Relaxed structures from a DFT study of these cases:
- a bilayer of α-In2Se3-type Al2Te3 (fourfold side down) on α-In2Se3-type Al2Te3 (fourfold side up) in AcBbA BcCaB stacking; sites lettered from the bottom, anions in capitals
- a bilayer of α-In2Se3-type Al2Te3 (fourfold side down) on α-In2Se3-type Al2Te3 (fourfold side up) midway between AcBbA BcCaB and AcBbA CaAbC stacking; sites lettered from the bottom, anions in capitals
- a bilayer of α-In2Se3-type Al2Te3 (fourfold side down) on α-In2Se3-type Al2Te3 (fourfold side up) in AcBbA AbBcA stacking; sites lettered from the bottom, anions in capitals
- a bilayer of α-In2Se3-type Al2Te3 (fourfold side down) on α-In2Se3-type Al2Te3 (fourfold side up) sliding from AcBbA BcCaB to AcBbA CaAbC stacking; sites lettered from the bottom, anions in capitals
- a bilayer of α-In2Se3-type Al2Te3 (fourfold side down) on α-In2Se3-type Al2Te3 (fourfold side up) with its upper layer shifted 1/6 of the cell's long diagonal from AcBbA AbBcA stacking; sites lettered from the bottom, anions in capitals
- a bilayer of α-In2Se3-type Al2Te3 (fourfold side down) on α-In2Se3-type Al2Te3 (fourfold side up) with its upper layer shifted 5/12 of the cell's long diagonal from AcBbA AbBcA stacking; sites lettered from the bottom, anions in capitals

They can include metastable forms, forms that only their symmetry keeps from distorting, and reference structures, such as a clean host or a free molecule. Many lattices were held, and may come from another functional.

A free-standing sheet (4 Al and 6 Te atoms), relaxed in r2SCAN+rVV10:
10
Lattice="3.5375 -2.0424 0 3.5375 2.0424 0 0 0 31" pbc="T T F"
Te 0 0 6.457
Al 4.717 0 7.825
Te 2.358 0 9.521
Al 2.358 0 12.062
Te 0 0 13.309
Te 0 0 17.691
Al 2.358 0 18.938
Te 2.358 0 21.479
Al 4.717 0 23.175
Te 0 0 24.543

A free-standing sheet (4 Al and 6 Te atoms), relaxed in r2SCAN+rVV10 with the layers' lateral shift held:
10
Lattice="3.5375 -2.0424 0 3.5375 2.0424 0 0 0 31" pbc="T T F"
Te 0.089 0 6.682
Al 4.813 0 8.049
Te 2.392 0 9.749
Al 2.252 0 12.286
Te 6.962 0 13.532
Te 1.276 0 17.467
Al 3.627 0 18.714
Te 3.512 0 21.252
Al 5.814 0 22.951
Te 1.101 0 24.319

A free-standing sheet (4 Al and 6 Te atoms), relaxed in r2SCAN+rVV10:
10
Lattice="3.5375 -2.0424 0 3.5375 2.0424 0 0 0 31" pbc="T T F"
Te 0 0 6.848
Al 4.717 0 8.215
Te 2.358 0 9.911
Al 2.358 0 12.452
Te 0 0 13.698
Te 2.358 0 17.302
Al 4.717 0 18.548
Te 4.717 0 21.089
Al 0 0 22.785
Te 2.358 0 24.152

A free-standing sheet (4 Al and 6 Te atoms), relaxed in r2SCAN+rVV10 with the layers' lateral shift held:
10
Lattice="3.5375 -2.0424 0 3.5375 2.0424 0 0 0 31" pbc="T T F"
Te 7.041 0 6.822
Al 4.68 0 8.19
Te 2.346 0 9.887
Al 2.399 0 12.427
Te 0.042 0 13.673
Te 2.908 0 17.328
Al 5.27 0 18.573
Te 5.317 0 21.114
Al 0.624 0 22.81
Te 2.98 0 24.178

A free-standing sheet (4 Al and 6 Te atoms), relaxed in r2SCAN+rVV10 with the layers' lateral shift held:
10
Lattice="3.5375 -2.0424 0 3.5375 2.0424 0 0 0 31" pbc="T T F"
Te 7.073 0 6.773
Al 4.714 0 8.14
Te 2.356 0 9.837
Al 2.363 0 12.377
Te 0.003 0 13.624
Te 3.54 0 17.376
Al 5.9 0 18.623
Te 5.894 0 21.163
Al 1.177 0 22.86
Te 3.535 0 24.227

A free-standing sheet (2 Al and 3 Te atoms), relaxed in r2SCAN+rVV10:
5
Lattice="3.5127 -2.0424 0 3.5127 2.0424 0 0 0 21" pbc="T T F"
Te 0.011 0 7.068
Al 2.359 0 8.32
Te 2.335 0 10.86
Al 4.671 0 12.559
Te 7.017 0 13.931

A free-standing sheet (2 Al and 3 Te atoms), relaxed in r2SCAN+rVV10:
5
Lattice="3.5623 -2.0424 0 3.5623 2.0424 0 0 0 21" pbc="T T F"
Te 7.111 0 7.081
Al 2.356 0 8.32
Te 2.381 0 10.861
Al 4.765 0 12.556
Te 0.01 0 13.919

A free-standing sheet (4 Al and 6 Te atoms), relaxed in rev-vdW-DF2:
10
Lattice="3.5458 -2.0472 0 3.5458 2.0472 0 0 0 32" pbc="T T F"
Te 0 0 6.972
Al 4.728 0 8.358
Te 2.364 0 10.051
Al 2.364 0 12.614
Te 0 0 13.885
Te 0 0 18.115
Al 2.364 0 19.386
Te 2.364 0 21.949
Al 4.728 0 23.642
Te 0 0 25.028

A free-standing sheet (4 Al and 6 Te atoms), relaxed in rev-vdW-DF2 with the layers' lateral shift held:
10
Lattice="3.5458 -2.0472 0 3.5458 2.0472 0 0 0 32" pbc="T T F"
Te 0.121 0 7.19
Al 4.858 0 8.575
Te 2.418 0 10.274
Al 2.215 0 12.829
Te 6.935 0 14.1
Te 1.305 0 17.899
Al 3.66 0 19.169
Te 3.509 0 21.728
Al 5.807 0 23.425
Te 1.084 0 24.811

A free-standing sheet (4 Al and 6 Te atoms), relaxed in rev-vdW-DF2:
10
Lattice="3.5458 -2.0472 0 3.5458 2.0472 0 0 0 32" pbc="T T F"
Te 0 0 7.344
Al 4.728 0 8.73
Te 2.364 0 10.423
Al 2.364 0 12.986
Te 0 0 14.257
Te 2.364 0 17.744
Al 4.728 0 19.014
Te 4.728 0 21.577
Al 0 0 23.27
Te 2.364 0 24.656

A free-standing sheet (4 Al and 6 Te atoms), relaxed in rev-vdW-DF2 with the layers' lateral shift held:
10
Lattice="3.5458 -2.0472 0 3.5458 2.0472 0 0 0 32" pbc="T T F"
Te 7.049 0 7.314
Al 4.682 0 8.699
Te 2.346 0 10.394
Al 2.416 0 12.955
Te 0.054 0 14.227
Te 2.903 0 17.774
Al 5.271 0 19.045
Te 5.335 0 21.606
Al 0.634 0 23.301
Te 2.995 0 24.686

A free-standing sheet (4 Al and 6 Te atoms), relaxed in rev-vdW-DF2 with the layers' lateral shift held:
10
Lattice="3.5458 -2.0472 0 3.5458 2.0472 0 0 0 32" pbc="T T F"
Te 7.088 0 7.276
Al 4.724 0 8.662
Te 2.361 0 10.355
Al 2.37 0 12.918
Te 0.004 0 14.189
Te 3.55 0 17.811
Al 5.916 0 19.082
Te 5.907 0 21.645
Al 1.178 0 23.338
Te 3.543 0 24.724

A free-standing sheet (2 Al and 3 Te atoms), relaxed in rev-vdW-DF2:
5
Lattice="3.521 -2.0472 0 3.521 2.0472 0 0 0 21" pbc="T T F"
Te 0.011 0 7.038
Al 2.364 0 8.313
Te 2.339 0 10.875
Al 4.683 0 12.571
Te 7.035 0 13.961

A free-standing sheet (2 Al and 3 Te atoms), relaxed in rev-vdW-DF2:
5
Lattice="3.5706 -2.0472 0 3.5706 2.0472 0 0 0 21" pbc="T T F"
Te 7.129 0 7.052
Al 2.362 0 8.314
Te 2.389 0 10.876
Al 4.775 0 12.568
Te 0.009 0 13.949

A free-standing sheet (4 Al and 6 Te atoms), relaxed in optB86b-vdW:
10
Lattice="3.5416 -2.0448 0 3.5416 2.0448 0 0 0 32" pbc="T T F"
Te 0 0 6.976
Al 4.722 0 8.363
Te 2.361 0 10.054
Al 2.361 0 12.616
Te 0 0 13.888
Te 0 0 18.112
Al 2.361 0 19.384
Te 2.361 0 21.946
Al 4.722 0 23.637
Te 0 0 25.024

A free-standing sheet (4 Al and 6 Te atoms), relaxed in optB86b-vdW with the layers' lateral shift held:
10
Lattice="3.5416 -2.0448 0 3.5416 2.0448 0 0 0 32" pbc="T T F"
Te 0.12 0 7.191
Al 4.851 0 8.577
Te 2.416 0 10.274
Al 2.213 0 12.828
Te 6.927 0 14.101
Te 1.302 0 17.898
Al 3.655 0 19.17
Te 3.504 0 21.728
Al 5.802 0 23.423
Te 1.084 0 24.809

A free-standing sheet (4 Al and 6 Te atoms), relaxed in optB86b-vdW:
10
Lattice="3.5416 -2.0448 0 3.5416 2.0448 0 0 0 32" pbc="T T F"
Te 0 0 7.348
Al 4.722 0 8.734
Te 2.361 0 10.426
Al 2.361 0 12.987
Te 0 0 14.261
Te 2.361 0 17.74
Al 4.722 0 19.012
Te 4.722 0 21.574
Al 0 0 23.265
Te 2.361 0 24.652

A free-standing sheet (4 Al and 6 Te atoms), relaxed in optB86b-vdW with the layers' lateral shift held:
10
Lattice="3.5416 -2.0448 0 3.5416 2.0448 0 0 0 32" pbc="T T F"
Te 7.041 0 7.315
Al 4.677 0 8.701
Te 2.343 0 10.394
Al 2.413 0 12.954
Te 0.054 0 14.227
Te 2.901 0 17.773
Al 5.266 0 19.045
Te 5.329 0 21.606
Al 0.632 0 23.299
Te 2.99 0 24.685

A free-standing sheet (4 Al and 6 Te atoms), relaxed in optB86b-vdW with the layers' lateral shift held:
10
Lattice="3.5416 -2.0448 0 3.5416 2.0448 0 0 0 32" pbc="T T F"
Te 7.08 0 7.277
Al 4.718 0 8.664
Te 2.358 0 10.355
Al 2.368 0 12.917
Te 0.004 0 14.19
Te 3.546 0 17.81
Al 5.909 0 19.083
Te 5.899 0 21.645
Al 1.177 0 23.336
Te 3.538 0 24.723

A free-standing sheet (2 Al and 3 Te atoms), relaxed in optB86b-vdW:
5
Lattice="3.5168 -2.0448 0 3.5168 2.0448 0 0 0 21" pbc="T T F"
Te 0.011 0 7.039
Al 2.361 0 8.315
Te 2.336 0 10.875
Al 4.677 0 12.57
Te 7.027 0 13.961

A free-standing sheet (2 Al and 3 Te atoms), relaxed in optB86b-vdW:
5
Lattice="3.5664 -2.0448 0 3.5664 2.0448 0 0 0 21" pbc="T T F"
Te 7.121 0 7.052
Al 2.36 0 8.316
Te 2.386 0 10.877
Al 4.769 0 12.567
Te 0.008 0 13.948

A free-standing sheet (4 Al and 6 Te atoms), relaxed in LDA:
10
Lattice="3.4945 -2.0176 0 3.4945 2.0176 0 0 0 31" pbc="T T F"
Te 0 0 6.568
Al 4.659 0 7.94
Te 2.33 0 9.602
Al 2.33 0 12.138
Te 0 0 13.399
Te 0 0 17.601
Al 2.33 0 18.862
Te 2.33 0 21.398
Al 4.659 0 23.06
Te 0 0 24.432

A free-standing sheet (4 Al and 6 Te atoms), relaxed in LDA with the layers' lateral shift held:
10
Lattice="3.4945 -2.0176 0 3.4945 2.0176 0 0 0 31" pbc="T T F"
Te 0.082 0 6.78
Al 4.747 0 8.152
Te 2.37 0 9.816
Al 2.227 0 12.349
Te 6.881 0 13.61
Te 1.253 0 17.389
Al 3.576 0 18.651
Te 3.465 0 21.185
Al 5.753 0 22.848
Te 1.096 0 24.22

A free-standing sheet (4 Al and 6 Te atoms), relaxed in LDA:
10
Lattice="3.4945 -2.0176 0 3.4945 2.0176 0 0 0 31" pbc="T T F"
Te 0 0 6.983
Al 4.659 0 8.356
Te 2.33 0 10.017
Al 2.33 0 12.554
Te 0 0 13.817
Te 2.33 0 17.184
Al 4.659 0 18.446
Te 4.659 0 20.983
Al 0 0 22.644
Te 2.33 0 24.017

A free-standing sheet (4 Al and 6 Te atoms), relaxed in LDA with the layers' lateral shift held:
10
Lattice="3.4945 -2.0176 0 3.4945 2.0176 0 0 0 31" pbc="T T F"
Te 6.949 0 6.947
Al 4.617 0 8.32
Te 2.31 0 9.982
Al 2.38 0 12.517
Te 0.052 0 13.78
Te 2.867 0 17.22
Al 5.201 0 18.482
Te 5.258 0 21.019
Al 0.618 0 22.68
Te 2.946 0 24.053

A free-standing sheet (4 Al and 6 Te atoms), relaxed in LDA with the layers' lateral shift held:
10
Lattice="3.4945 -2.0176 0 3.4945 2.0176 0 0 0 31" pbc="T T F"
Te 6.985 0 6.903
Al 4.655 0 8.276
Te 2.326 0 9.937
Al 2.337 0 12.474
Te 0.006 0 13.736
Te 3.5 0 17.264
Al 5.832 0 18.526
Te 5.82 0 21.063
Al 1.16 0 22.724
Te 3.49 0 24.097

A free-standing sheet (2 Al and 3 Te atoms), relaxed in LDA:
5
Lattice="3.4701 -2.0176 0 3.4701 2.0176 0 0 0 21" pbc="T T F"
Te 0.006 0 7.079
Al 2.326 0 8.344
Te 2.306 0 10.879
Al 4.619 0 12.544
Te 6.937 0 13.921

A free-standing sheet (2 Al and 3 Te atoms), relaxed in LDA:
5
Lattice="3.519 -2.0176 0 3.519 2.0176 0 0 0 21" pbc="T T F"
Te 7.031 0 7.093
Al 2.333 0 8.344
Te 2.353 0 10.881
Al 4.7 0 12.54
Te 0.003 0 13.907

A free-standing sheet (4 Al and 6 Te atoms), relaxed in r2SCAN+rVV10 with the layers' lateral shift held:
10
Lattice="3.5375 -2.0424 0 3.5375 2.0424 0 0 0 31" pbc="T T F"
Te 3.532 1.977 6.749
Al 4.71 -0.07 8.117
Te 2.355 -0.022 9.815
Al 2.366 0.075 12.354
Te 3.545 -1.962 13.6
Te 3.545 0.43 17.4
Al 5.904 0.435 18.646
Te 5.892 0.532 21.185
Al 1.173 0.58 22.883
Te 3.532 0.576 24.251
